DFT results

Mg2Rh6C [Fm-3m], (111) surface, 18.1 Å film
functional: DFT (PBEsol)
workfunction: 4.80 eV

Ti4TaRu [No. 12], (110) surface, 11.6 Å thick film
functional: r2SCAN+SOC
surface energy: 2.28 J/m^2

Sc4Zr2Al2SiC [I4/mmm]
functional: DFT-LDA
remark: doubtful: it includes the strain energy of another functional's geometry
alloy formation enthalpy from the P4/mmm parent compounds Sc2ZrAlC and Sc2ZrAlSi: -6.876 meV per atom

Ca2Au3Al4Si2 [No. 65], (110) surface, 12.2 Å thick film
functional: MS0
workfunction: 4.05 eV

Ir3Ni [No. 139], (100) surface, 9.4 Å thick film
functional: DFT (PBEsol)
DOS within ~0.2 eV of E_F: 1.428 states/eV per atom

MgCdSSe [No. 31]
functional: r2SCAN+D3(BJ)
E_f: -1.20 eV/atom

HfZrS3Te [No. 10], Sc at the Hf position (4-fold site), 1/4 substitution
functional: N12
calculated E_gap (HOMO-LUMO): 0.000 eV

In2Ga6Se7S [No. 156], neutral Se monovacancy (site 6 of 7), 48-atom host supercell, chemical potentials taken from the elemental phases
functional: rVV10
energy of formation: 2.67 eV

La5CoIn [No. 123]
functional: SG4
DOS within ~0.4 eV of E_F: 1.154 states/eV per atom

Ru2RhAl3 [No. 123], (110) surface, 8.4 Å thick film
functional: r2SCAN meta-GGA
DOS within ~0.2 eV of E_F: 0.671 states/eV per atom

Zr2PdAl [No. 123]
functional: HSE06 hybrid DFT
DOS within ~0.2 eV of E_F: 0.569 states/eV per atom

δ-phase Y4Zr3O12, (10-11) surface, 9.6 Å thick film
functional: HSE06 hybrid DFT
calculated band gap E_g: 5.06 eV